Simulation summary

We ran r2SCAN on r2SCAN+rVV10 geometries on a Cl atom (bonded to Si; Cl-Si 2.21 Å) of intact adsorbed Si2Cl6 on bare monoclinic ZrO2(-111) (coverage 0.75 per nm²) (remark: at best metastable, as a reacted form is lower) and found that its net Bader charge of the chlorine atom in the ground state is -0.71 e, its Cl Bader charge (core-hole state, incl. hole charge) is 0.01 e and its change in adsorbate Bader electron population from the ground state to the core-hole state (overestimates electron transfer) is 0.15.
When a Cl atom (bonded to Si, and to Hf of the surface; Cl-Si 2.37 Å, Cl-surface Hf 2.70 Å; one of 2 alike) of intact adsorbed Si2Cl6 on bare monoclinic HfO2(-111) (coverage 0.76 per nm²) is calculated with r2SCAN on r2SCAN+rVV10 geometries (remark: at best metastable, as a reacted form is lower), the net Bader charge of the chlorine atom in the ground state is -0.70 e, the Cl Bader charge (core-hole state, incl. hole charge) is -0.01 e, the change in adsorbate Bader electron population from the ground state to the core-hole state (overestimates electron transfer) is 0.18 and the peak-to-peak variation of the initial-state chlorine 2p3/2 shift among like atoms is 0.46 eV.